According to drift-diffusion with the PBEsol/HSE06 barrier, the SiO$_{2}$(0.4 nm)/HfO$_{2}$(2.35 nm)/TiN heterostructure having 1 Sc and 2 Zr in its capping plane, 3 atom(s) missing from its oxygen plane, 4 missing from its contact plane and 1 C incorporated in its second plane has a V$_{th}$ of 0.540 V and a channel charge per unit area of 2.71 10¹²/cm².

At the drift-diffusion with the PBEsol/HSE06 barrier level, the WC electrode on a bilayer dielectric of 2.8-nm-thick HfO$_{2}$ and 0.4-nm-thick SiO$_{2}$ with 1 nitrogen atom(s) in the oxygen plane and 2 platinum atom(s) in the contact plane shows a V$_{th}$ of 0.510 V and a channel charge per unit area of 2.91 10¹²/cm².

At the VASP (PBE) level, the high-k/metal gate stack of HfN, 1.8 nm HfO$_{2}$ and 0.7 nm interfacial SiO$_{2}$ with 2 Zr at the cap plane, 3 atom(s) missing from the O plane and 4 missing from the contact plane shows a V$_{th}$ of 0.179 V, a log10 of the gate leakage current density of -3.35 A/cm², a channel charge per unit area of 8.04 10¹²/cm² and a metal gate EWF of 4.38 eV.

At the DFT code (PBE) level, ZrN on 1.8 nm HfO2 and 0.7 nm SiO2, cap plane with 2 Sc, oxygen plane with 3 vacant, contact plane with 4 vacant shows a V$_{th}$ of 0.502 V, a log10 of the gate leakage current density of -4.95 A/cm², a metal gate EWF of 4.71 eV and an interfacial work of separation of 6.81 J m-2.

According to VASP (PBE), TaC/HfO$_{2}$/SiO$_{2}$ heterostructure (t_HfO$_{2}$ = 2.5 nm, t_SiO$_{2}$ = 0.5 nm) containing 3 O-plane C, 2 contact-plane W and 1 second-plane N has a V$_{th}$ of 0.443 V, a log10 of the gate leakage current density of -6.71 A/cm², a channel charge per unit area of 3.89 10¹²/cm² and a metal gate EWF of 4.65 eV.

According to our DFT code (LDA), the MoC gate electrode on 2.9-nm-thick HfO$_{2}$ and 0.4-nm-thick SiO$_{2}$ with a capping plane containing 1 Al and a contact plane containing 2 Ir has a V$_{th}$ of 0.403 V, a log10 of the gate leakage current density of -7.77 A/cm², a channel charge per unit area of 4.61 10¹²/cm², a metal gate EWF of 4.61 eV and an interfacial work of separation of 3.63 J m-2.

According to our DFT code (LDA), the TiC electrode on a bilayer dielectric of 1.2-nm-thick HfO$_{2}$ and 0.5-nm-thick SiO$_{2}$ with 3 carbon atom(s) in the oxygen plane and 4 tantalum atom(s) in the contact plane has a V$_{th}$ of 0.257 V, a channel charge per unit area of 9.35 10¹²/cm², a metal gate EWF of 4.44 eV and an interfacial work of separation of 8.76 J m-2.